Simulation summary

BaCaIn2Pd4 (space group #187) | r²SCAN | Bader volume averaged over Ba sites 28.9 Å3 | Bader volume averaged over Ca sites 13.9 Å3 | Bader volume averaged over Pd sites 24.4 Å3 | Bader volume averaged over In sites 23.2 Å3